Computed values

(112̄0) rhombohedral Hg₂Zn₃Se₂Te₃ surface (R3m, No. 160), 8.6 Å thick by HSE → surface energy 0.21 J m⁻²
orthorhombic TiMnSb (titanium manganese antimonide) (Pnma, No. 62), (010) slab, 3.8 Å thick by DFT-LDA (remark: doubtful: it includes the strain energy of another functional's geometry) → surface energy 1.55 J m⁻²